Simulation summary

HSE06 hybrid DFT predicts that the (100) surface plane of CoAg$_{3}$Cu$_{2}$ (C2/m) (slab thickness = 8.2 Å) has a density of states within about 0.2 eV of the Fermi level of 0.310 states/eV per atom, a spin polarisation near the Fermi level of -5.06 % and a largest spin moment on one atom of 1.958 μB.
r2SCAN meta-GGA predicts that the (010) surface plane of MnFe$_{2}$Ni$_{3}$ (Amm2) (slab thickness = 5.2 Å) (remark: doubtful: it includes the strain energy of another functional's geometry) has a surface energy of 2.16 J/m².
r2SCAN meta-GGA predicts that BeHg$_{3}$Te$_{2}$S$_{2}$ (Cmm2) (remark: doubtful: the cell and its end members may not have kept one structure) has an energy of mixing from BeHg3Te4 and BeHg3S4 in the P-43m structure of 29.81 meV/atom.
HSE06 hybrid DFT predicts that a neutral vacancy on the zinc sublattice (V$_{\mathrm{Zn}}$) (site 1 of 2) in BaSrZn$_{2}$ (R3m) (28-atom supercell, referenced to the pure elements) (remark: doubtful: it includes the strain energy of another functional's geometry) has a formation energy of 0.80 eV.
HSE06 hybrid DFT gives a (100) thin film of zirconium monosulfide (ZrS) (thickness ~9 Å, O replacing the outermost S atoms) a density of states within about 0.2 eV of the Fermi level of 0.440 states/eV per atom.
EAM (force field) gives PtAu$_{4}$Cu$_{5}$ (P4/mmm) a volume of 14.1 Å³ per atom.
r2SCAN+SOC gives a substitutional lanthanum impurity at the tantalum site (La$_{\mathrm{Ta}}$) (site 1 of 2) in 6R-tantalum diselenide (site fraction 1/8) (remark: doubtful: the cells may differ in a second way, such as a distortion that only some of them made, so their differences needn't come from the stated change) a density of states within about 0.4 eV of the Fermi level of 0.432 states/eV per atom.
HSE06 hybrid DFT gives a neutral Mg vacancy (next to 7 Cu, 1 Ir and 6 Mg) in Mg3IrCu2 (P-3m1) (48-atom cell, from the pure elements) (remark: doubtful: it includes the strain energy of another functional's geometry) a formation energy of 1.21 eV.
DFT-LDA gives the (100) surface plane of RhAg$_{2}$F$_{8}$ (C2/m) (slab thickness = 9.6 Å) (remark: doubtful: it includes the strain energy of another functional's geometry) a surface energy of 0.45 J/m².
DD-RSH-CAM gives a neutral silver-on-titanium antisite (Ag$_{\mathrm{Ti}}$) in K$_{2}$Ag$_{2}$TiS$_{4}$ (C222) (36-atom simulation cell) a computed widest gap near the Fermi level of 2.296 eV, a computed gap between filled and empty levels of 0.987 eV, a net spin moment of the cell of 3 μB and a largest spin moment on one atom of 0.475 μB.
TPSS predicts that the (110) surface of LiScPdGe (F-43m) (4.4 Å film) has a work function of 3.01 eV.
B3LYP predicts that a neutral vacancy on the fluorine sublattice (V$_{\mathrm{F}}$) (site 1 of 3) in KFeAgF$_{6}$ (C2) (27-atom simulation cell) has a computed widest gap near the Fermi level of 2.170 eV, a computed gap between filled and empty levels of 2.170 eV, a net spin moment of the cell of 13 μB and a largest spin moment on one atom of 4.159 μB.
WC gives the (010) surface plane of scandium(III) telluride (Sc$_{2}$Te$_{3}$) (P2$_{1}$/m) (slab thickness = 4.1 Å) an electron affinity of 4.31 eV.
PET-MAD-S 1.6+D3(BJ) (machine-learned potential) gives a neutral sulfur-on-tellurium antisite (S$_{\mathrm{Te}}$) (next to 4 Hg) in CdHg$_{3}$S$_{2}$Te$_{2}$ (Amm2) (32-atom supercell, referenced to the pure elements) a formation energy of -0.17 eV.
HSE06 hybrid DFT predicts that a substitutional niobium impurity at the tungsten site (Nb$_{\mathrm{W}}$) in Ra$_{2}$ScWO$_{6}$ (Fm$\bar{3}$m) (site fraction 1/4) has a density of states within about 0.4 eV of the Fermi level of 0.227 states/eV per atom.
r2SCAN meta-GGA gives the (100) surface plane of ScPd$_{5}$Ag$_{2}$ (I4/mmm) (slab thickness = 8.0 Å) a density of states within about 0.2 eV of the Fermi level of 0.466 states/eV per atom.